DFT results

1. SnAu2Gd2 [P4/mbm, no. 127], (100) surface plane, 3.9 Å film: SevenNet-0 (machine-learned potential) surface energy σ 0.90 J m-2
2. PtGeS [Pca21], (100) surface, 11.7 Å film: HSE06 hybrid DFT E_vac − E_CBM 4.72 eV
3. InLaMg2Si [I4mm, no. 107]: DFT (PBEsol) formation energy -0.40 eV/atom
4. Pd2Sc2Ca [P4/mbm, no. 127], (100) surface plane, 7.8 Å film: r2SCAN+SOC N(E) within ~0.2 eV of EF 0.871 states/eV per atom
5. SnSiGe2 [Cm, no. 8], neutral point defect Ge_{Si} (site 2 of 4), 32-atom cell, from the pure elements: DFT (PBEsol) defect formation energy -0.05 eV
6. SnGe5C2 [Cm]: OFR2 N(E) within ~0.4 eV of EF 0.052 states/eV per atom
7. SnGe5SSe5 [Pm], neutral Se vacancy (site 5 of 5), 24-atom cell, from the pure elements: r2SCAN meta-GGA defect formation energy 2.54 eV
8. ZrTi2O6 [C2]: HSE06 hybrid DFT theoretical largest eigenvalue gap in the neighborhood of the Fermi level 5.475 eV, theoretical highest occupied to lowest unoccupied eigenvalue gap 5.475 eV
9. MgPt2La2 [P4/mbm, no. 127]: DFT-LDA C33 136.7 GPa, C44 37.45 GPa, Γ-point frequency of the computational cell's topmost phonon branch 206.1 1/cm, ν (Hill average) 0.351, vL (polycrystal) 3.604 km/s, aggregate shear-wave velocity VS 1.728 km/s
10. B2 RuTi [Pm-3m, no. 221], point defect Cu_{Ti}, 6.25% Cu: r2SCAN-L N(E) within ~0.4 eV of EF 0.371 states/eV per atom
11. MnNi2Al4 [R-3m], neutral Ni vacancy, 28-atom cell, from the pure elements: r2SCAN+rVV10 defect formation energy 2.43 eV
12. VZr3S8 [R-3m, no. 166], 2D sheet, 1 layer: HSE06+D3(BJ) ionization energy 6.84 eV
13. Hf2CuNaSe5 [P21/m, no. 11], point defect Mg_{Cu}, 1 in 4: DFT (PBEsol) ΔE_sub -0.47 eV
14. InAl4N5 [I-4], (100) surface, 7.1 Å film: DFT-LDA (remark: doubtful: it includes the strain energy of another functional's geometry) surface energy σ 3.63 J m-2
15. CrV [Fd-3m, no. 227], (111) surface plane, 10.0 Å film: r2SCAN meta-GGA N(E) within ~0.2 eV of EF 1.098 states/eV per atom
16. Sb3Se4 [C2/m, no. 12]: r2SCAN+D3(BJ) (remark: doubtful: the cells may differ in a second way, such as a distortion that only some of them made, so their differences needn't come from the stated change) avg. NN distance rNN 2.811 Å